Calculated properties

Calculations on HgInTeI (P3m1, trigonal) with MACE-MPA-0+D3(BJ) (machine-learned potential) yield a formation energy of -0.39 eV/atom. Calculations on the strontium yttrium iron oxide SrYFe<sub>2</sub>O<sub>5</sub> (P4/mmm, tetragonal) with DFT (r2SCAN) yield a formation energy of -2.51 eV/atom. With DFT (PBEsol), we obtain for CsPo (F-43m, cubic) a formation energy of -0.03 eV/atom. Calculations on Co2GaGe (Fm-3m) with hybrid DFT (HSE06) (remark: doubtful: it includes the strain energy of another functional's geometry) yield a formation energy of -0.10 eV/atom. Calculations on the zirconium nickel sulfide ZrNi<sub>4</sub>S<sub>4</sub> (I-42m, tetragonal) with MS1 yield a formation energy of -0.38 eV/atom. Calculations on the iron cobalt germanide Fe<sub>2</sub>Co<sub>3</sub>Ge (P-3m1, trigonal) with DFT (LDA) (remark: doubtful: it includes the strain energy of another functional's geometry) yield a formation energy of -0.10 eV/atom. Calculations on Cu3PSSe3 (Cm) with hybrid DFT (HSE06) yield a formation energy of -0.30 eV/atom. Calculations on the Fe-Pt-Pd compound FePt<sub>2</sub>Pd (Pmmm, orthorhombic) with rVV10 yield a formation energy of -0.14 eV/atom.